Calculated properties

1. fluorinated monoclinic HfO2(-111) surface (18.3 F/nm²), C atom (bonded to O and 2 C; one of 2 alike) of intact adsorbed hexafluoroacetylacetone (enol), 0.76 nm⁻² coverage: r2SCAN+rVV10 (remark: the surface is metastable, as it has a lower form; a bond of the surface opens) interatomic distance between bonded C and O atoms 1.29 Å, shortest C–C bond 1.37 Å, upper end of the C–C bond-length range 1.53 Å, height h above the top non-H atom of the adsorbate-free slab 2.0 Å
2. adsorption structure of W(CO)6 on bare, non-hydroxylated β-Ga2O3(010), molecular adsorption, coverage 0.73 nm⁻²: ωB97M-V//r2SCAN+rVV10 (remark: not checked against measurements; the surface is metastable, as it has a lower form) adsorption energy (negative if bound) -1.79 eV
3. polar orthorhombic Hf0.5Zr0.5O2 (space group 29) with cation-site Gd at 12.5% and compensating O vacancies on 3.12% of the O sublattice, zero external stress, random alloy modelled by one Hf14Zr14Gd4O62 SQS: r²SCAN mean static dielectric constant at fixed strain 24.8, clamped static relative permittivity along a (long axis) 21.1, ε22^S (static) 25.1, static dielectric tensor component ε33 at fixed strain, with 3 along the polar axis c 28.3
4. a-In-Zn-O (cation ratio In:Zn = 1:2), O atom (bonded to 4 In at 2.17 to 2.37 Å), defect-free, melt-quenched sample 2: r²SCAN (remark: such values missed their lab check; a learned potential made the glass) ¹⁷O NMR quadrupolar coupling parameter C_Q 4.49 MHz, asymmetry parameter η of the electric field gradient tensor 0.39
5. the reaction MoO(CH3)F3* → MoOF3* + CH3* on Mo(110): optB88-vdW//rev-vdW-DF2 (remark: the same calculation in rev-vdW-DF2 missed its lab check) activation energy (Ea) relative to the adsorbed reactant state 0.33 eV
6. amorphous MoO3 slab with a surface OH density of 4.1 per nm², modeling the native oxide on molybdenum, reaction O-H* + MoCl5 → O-MoCl4* + HCl at a full inhibitor layer of aniline (bound by aniline + OH* → C6H6N* + H2O; 2.7 per nm²), less one molecule per cell,, lateral cell area: 1.46 nm²: rev-vdW-DF2//r2SCAN+rVV10 (remark: not checked against measurements; from a constrained structure, not a true saddle; one patch of a glass that a learned potential made; the constraint may raise the top) TS energy relative to separated reactants -0.56 eV, activation barrier from the adsorbed state 1.10 eV, shift of the transition-state energy by the inhibitor, inhibited less uninhibited surface, each at its best site -0.34 eV
7. the reaction Ti(CH3CH(CH3)O)2* + H* → Ti(CH3CH(CH3)O)* + CH3CH(CH3)OH* on Si-terminated C49-TiSi2(021) (axes a < c < b): harmonic transition-state theory on r2SCAN+rVV10//rev-vdW-DF2 (remark: the same calculation in rev-vdW-DF2 missed its lab check on barriers; only an estimate, as no saddle converged) log10 of the reverse reaction rate per site in s⁻¹ at unit coverages and 300 °C 9.2
8. dissociative electron attachment to gas-phase W(CO)4(PF3) producing W(CO)3(PF3)⁻ and CO: ωB97M-V//ωB97X-D3(BJ) (remark: not checked against measurements) 0 K thermochemical limit for the reaction -0.19 eV
9. H2O(a) + Br(a) → HBr(a) + OH(a) reaction on the Si-terminated (10-11) slab of hexagonal MoSi2: rev-vdW-DF2 (remark: not checked against measurements; the surface itself rearranges) reaction energy relative to isolated adsorbed species, without coadsorbate interactions 0.42 eV
10. gas-phase reaction HfF4(NMe3) → HfF4 + NMe3: a collision-limit estimate on CCSD(T)//PBE0-D3(BJ) (remark: not checked against measurements) upper-bound log10 k(p→∞) at 200 °C, with k in s⁻¹ 5.0, upper-bound log10 k(p→∞) at 300 °C, with k in s⁻¹ 7.3, upper-bound log10 k(p→∞) at 400 °C, with k in s⁻¹ 8.9
11. clean Pt(111), reaction Ru(C6H6)(chd) → C12H13Ru* + H* (by C-H scission; Ru(C6H6)(chd) = (benzene)(1,3-cyclohexadiene)ruthenium), lateral cell area: 1.07 nm²: rev-vdW-DF2//r2SCAN+rVV10 (remark: r2SCAN+rVV10 missed its lab check on barriers; a lower, reacted state exists; its electronic state is in doubt; the saddle may be that of another motion) activation barrier from the adsorbed state 0.56 eV
12. amorphous indium gallium zinc oxide with an atomic ratio of In:Ga:Zn = 5:1:3, Zn atom (bonded to 3 O; to 4 O without the defect; 2.32 Å from the defect) at an O vacancy holding one H (charge +1; as H on metal; the missing O was bonded to 1 Ga and 2 Zn; nearest metals Ga at 1.8 Å, Zn at 2.0 Å, Zn at 2.3 Å, Zn at 2.9 Å and Zn at 3.2 Å): HSE06 on r2SCAN geometries (remark: such values missed their lab check; a learned potential made the glass) QCC C_Q for Zn-67 47.6 MHz
13. gas-phase reaction Se(nPr)2 → SeH(nPr) + propene: PBE0-D3(BJ) size of the imaginary frequency along the reaction coordinate at the transition state 1818 1/cm, C-H distance of the breaking bond at the TS 1.304 Å, Se-C distance of the breaking bond at the TS 2.772 Å, forming Se-H bond length in the transition state 1.906 Å
14. BuSH adsorbed on bare Ir(111), molecular adsorption, coverage 0.98 nm⁻²: vdW-DF2 (remark: the same calculation in r2SCAN+rVV10 missed its lab check) adsorption energy (negative if bound) -1.17 eV
15. amorphous SiO2 surface with 4.1 OH groups per nm² after bis(tert-butylimido)bis(dimethylamido)molybdenum reacts with O-H* to form O-Mo(NtBu)2(NMe2)* and release dimethylamine, reaction Mo(NtBu)2(NMe2)* + H2 → MoH(NtBu)2* + HNMe2, lateral cell area: 1.45 nm²: r2SCAN+rVV10 (remark: one patch of a glass that a learned potential made; the slab has a lower form) dTS(H–N) of the bond formed in the reaction 1.46 Å, dTS(Mo–H) of the bond formed in the reaction 1.89 Å, H-H distance at the transition state, for a bond that the reaction breaks 0.97 Å, Mo–N separation at the saddle point for the bond that breaks 2.13 Å, lower bound on the imaginary frequency of the transition state 1146 1/cm, zero-point energy correction to the transition-state energy relative to the separated reactants 0.11 eV
16. InGaZnO4 (R3m) with Zr on 11.1% of the Zn sites (1.4×10²¹ cm⁻³), crystal with Ga and Zn in separate layers, periodic array of neutral dopants, at the undoped r2SCAN lattice, no spin-orbit coupling: HSE06 on r2SCAN geometries (remark: this method missed its lab check) calculated Δ(EC − EV) on doping for the host-like band edges -0.098 eV
17. amorphous indium gallium zinc oxide with an atomic ratio of In:Ga:Zn = 4:2:3, O atom (neighbours Zn at 1.94 Å (which has 4 O), Ga at 1.99 Å (5 O), In at 2.06 Å (5 O); 2.38 Å from the defect) at an O vacancy holding one H (charge -1; as H on metal; the missing O was bonded to 3 In and 1 Zn; nearest metals In at 2.2 Å, In at 2.2 Å, Zn at 2.3 Å, In at 2.3 Å and Ga at 3.2 Å): HSE06 ΔSCF on r2SCAN geometries (remark: not checked against measurements; a learned potential made the glass; it may ionize in a larger cell; metals trap two of the electrons, and in HSE06 such forms are almost never as stable as charge +1; without the cell's charged background, about 0.2 eV higher per unit of positive charge) O 1s core-level binding energy shift relative to the O average in the defect-free film -0.81 eV
18. gas-phase dissociative ionization e⁻ + HfCl3(StBu) → HfCl3 + StBu⁺ (rearranged) + 2 e⁻: ωB97M-V//ωB97X-D3(BJ) (remark: not checked against measurements) 0 K thermochemical limit for the reaction 10.26 eV
19. wurtzite-structure (B4) CoO(0001) with 5.7 bridging OH per nm², standing in for the native oxide of cobalt, reaction O-H* + hexyne → O-(hexyne·H)* (hexyne = 3-hexyne), 1.40 nm² slab cell, gas phase at 10 Pa: transition-state theory on optB88-vdW//r2SCAN+rVV10 (remark: r2SCAN+rVV10 missed its lab check on sticking probabilities; a lower path may exist; this method nearly closes the oxide's gap) Arrhenius Ea of the reaction from the adsorbed state at 250 °C 0.39 eV, log10 of the forward rate constant from the adsorbed state (s⁻¹) at 250 °C 7.3, log10 of the rate constant of the reverse reaction in s⁻¹ at 250 °C -2.3, base-10 logarithm of the reactive sticking coefficient, 250 °C -3.2
20. H2* → 2 H* on Si-terminated tetragonal WSi2(112): optB88-vdW//rev-vdW-DF2 (remark: not checked against measurements) reaction energy relative to isolated adsorbed species, without coadsorbate interactions -1.08 eV
21. reaction Pt(acac)2* → Pt(CH3C(O)CHC(CH2)O)(acac)* + H* on Si-terminated PtSi(011) (axes b < a < c), acac: acetylacetonate: r2SCAN+rVV10//rev-vdW-DF2 (remark: this method puts whole depositions too far uphill) reaction energy relative to isolated adsorbed species, without coadsorbate interactions -3.15 eV
22. substitutional nitrogen impurity (N_O) in amorphous In2O3, at the oxygen site with four indium nearest neighbours at 2.06, 2.08, 2.19 and 2.24 Å prior to defect formation: HISS (remark: a learned potential made the glass; not checked against measurements, and a related check on crystals missed; a single hole may be bound too weakly; one site in one model) donor ionization energy (+1/0) 0.78 eV, (0/-1) defect level below the bottom of the conduction band 1.14 eV, (+1/0) defect level above the top of the valence band 2.25 eV, acceptor ionization energy (0/-1) 1.90 eV
23. GeSi3 in P-4m2, Mn_Ge center, ordered phase of the alloy: HSE06 (remark: this method missed its lab check) lowest thermodynamically stable charge state -1 e
24. clean Cu(111), reaction HfCl4 → HfCl3* + Cl* (dissociative adsorption), 0.88 nm² slab cell: transition-state theory on r2SCAN+rVV10 (remark: this method missed its lab check on barriers) lg(k/s⁻¹), adsorbed state → TS, at 100 °C 11.2, lg(k/s⁻¹), adsorbed state → TS, at 200 °C 11.6, lg(k/s⁻¹), adsorbed state → TS, at 300 °C 11.8, lg(k/s⁻¹), adsorbed state → TS, at 400 °C 12.0